Computed values

## Ca2SiSe5 (Cm)
MS-B86bl results
m_h* (harmonic average over directions): 0.733 m₀

## RbAgCl2 (P4/nmm)
PBEsol results
remark: doubtful: the cell is unstable against strain in DFT
elastic tensor component C11: 16.30 GPa
elastic tensor component C12: 33.15 GPa
elastic tensor component C13: 12.06 GPa
elastic tensor component C33: 38.80 GPa
elastic tensor component C44: 3.79 GPa

## Rb2VCl3F (Immm), uniaxial strain ∥ [001]: +2.4%
PBEsol+DMFT results
remark: not the ground state
maximum dynamically screened moment of a d shell in the paramagnetic state: 2.970 Bohr magnetons
largest instantaneous d-electron local moment: 3.021 Bohr magnetons

## MoCu2Ni (P4/mmm), on the lattice of MoRu2Ni
HSE12s results
average DOS within approximately ±0.2 eV of the Fermi level: 0.185 states/eV per atom
near-E_F spin polarization: -83.31 %
largest on-site spin moment: 2.100 Bohr magnetons

## AlIn3NP3 (Cm), applied [100]–[010] shear of +2.4%
GFN1-xTB (tight binding) results
remark: without LO-TO splitting
highest-frequency Γ mode without LO–TO splitting: 524 1/cm

## BeMg3SeTeS2 (Cm)
HSE06 results
calculated direct band gap: 3.427 eV

## Ta3In (P4/mmm)
PET-MAD-S 1.6 (machine-learned potential) results
elastic tensor component C44: 76.18 GPa
ν_VRH: 0.313
longitudinal sound speed in the polycrystalline material: 3.921 km/s
polycrystalline shear wave velocity: 2.046 km/s
Debye temperature from elastic constants: 256.9 K

## Mg4Bi2O (I4/mmm)
HSE06 results
calculated direct band gap: 1.062 eV
VRH shear modulus G: 29.98 GPa
VRH Young's modulus: 77.10 GPa
elastic tensor component C11: 101.7 GPa
elastic tensor component C12: 25.18 GPa
elastic tensor component C13: 45.87 GPa

## LiZrRhSn (F-43m)
PET-MAD-S 1.6 (machine-learned potential) results
remark: without LO-TO splitting
highest-frequency Γ mode without LO–TO splitting: 354 1/cm

## MgRuGa (Pmmm), +2.4% biaxial strain in the (100) plane, other dimensions held
r2SCAN results
⟨d_NN⟩: 2.610 angstrom
minimum first-shell coordination distance d_min of Ru: 2.534 angstrom
longest center-to-vertex distance in the Ru coordination polyhedron: 2.950 angstrom

## Mg2GeO4 (Fd-3m), [001] axis strained by +3%, remaining dimensions unchanged
GW (G0W0 from HSE06) results
calculated electronic band gap: 6.4 eV
experimental value: Mg2GeO4 (spinel, Fd-3m): optical gap = 5.1 eV (film, spectroscopic ellipsometry)

## PtPdIn (C2/m), applied [010]–[001] shear of +3.6%
r2SCAN results
⟨d_NN⟩: 2.745 angstrom
minimum first-shell coordination distance d_min of Pd: 2.723 angstrom
longest center-to-vertex distance in the Pd coordination polyhedron: 3.086 angstrom